Q: What does LDA (VWN) give for Ni3Al3Ga (#166)?
A: The computed band gap E_g is 0.00 eV.

Q: What does DD-r2SCANH give for Cs2KMoBr3Cl3 (#42)?
A: The computed band gap E_g is 5.35 eV.

Q: What does r2SCAN+SOC give for the (100) surface of TaNb8 (I4/mmm) (14.7 Å film)?
A: The computed band gap E_g is 0.00 eV.

Task: estimate the PBEsol result for the (010) surface of Au3In5Sb (Imm2) (7.0 Å film).
Answer: computed band gap E_g 0.00 eV

Q: What does HSE06 give for the (110) surface of CoSn4 (#68) (film thickness 10.9 Å)?
A: The computed band gap E_g is 0.00 eV.

Q: What does HSE06 give for the (10-10) surface of CaCu2Si (#166) (film thickness 4.7 Å)?
A: The computed band gap E_g is 0.00 eV.

Task: estimate the HSE06 result for the (11-20) surface of CrNbCN (#160) (film thickness 7.6 Å).
Answer: computed band gap E_g 0.00 eV

Task: estimate the HSE06 result for the (110) surface of Ti2FePt (#123) (film thickness 6.0 Å).
Answer: computed band gap E_g 0.00 eV

Q: What does HSE06 give for the (111) surface of L12 ScRh3 (film thickness 4.5 Å)?
A: The computed band gap E_g is 0.00 eV.

Q: What does HSE06 give for a slab cut parallel to the (101) plane of CoAu5 (slab thickness ca. 11 Å, Miller indices {331} in the underlying cubic lattice, Zn substitution at the outermost Au positions)?
A: The computed band gap E_g is 0.00 eV.

Q: What does BEEF-vdW give for a slab cut parallel to the (100) plane of ZrCoPt2 (~8 Å thick ({110} of the parent tetragonal lattice), outermost Co replaced by Ir)?
A: The computed band gap E_g is 0.00 eV.

Task: estimate the PBEsol+DMFT result for Sc4Nb4BiAs3 (#38).
Answer: computed band gap E_g 0.00 eV

Q: What does HISS give for Pt3NiO8 (R-3m)?
A: The computed band gap E_g is 2.42 eV.

Task: estimate the HSE06 result for the (110) surface of RbCrCl3 (#15) (film thickness 12.0 Å) (remark: not the ground state).
Answer: computed band gap E_g 3.34 eV

Q: What does HSE03 give for AgHgS (#12)?
A: The computed band gap E_g is 1.73 eV.

Task: estimate the HISS result for the (110) surface of ordered Ba0.5Sr1.5Zn (#99) (film thickness 8.3 Å).
Answer: computed band gap E_g 0.00 eV

Task: estimate the r2SCAN result for Ba2Pb (#62).
Answer: computed band gap E_g 0.26 eV

Task: estimate the evGW0@r2SCAN result for AgCuAlInTe4 (#82).
Answer: computed band gap E_g 0.81 eV

Task: estimate the BLYP result for the (110) surface of MgScRhPd (F-43m) (6.7 Å film).
Answer: computed band gap E_g 0.00 eV

Task: estimate the PBEsol result for Zr4PdAu (#123).
Answer: computed band gap E_g 0.00 eV

Task: estimate the HSE06 result for the (10-10) surface of SrSn2Se3 (#164) (film thickness 7.4 Å).
Answer: computed band gap E_g 0.90 eV

Task: estimate the LDA result for the (0001) surface of ScAl2Si2 (#164) (film thickness 12.3 Å).
Answer: computed band gap E_g 0.00 eV

Task: estimate the BEEF-vdW result for a (11-20) film of ZnSnSbBi (about 9 Å thick (on the ordered crystal's own axes), with P for the outermost Bi).
Answer: computed band gap E_g 0.26 eV

Task: estimate the PBEsol result for the (100) surface of Cd3S2Te (Imm2) (4.3 Å film).
Answer: computed band gap E_g 2.10 eV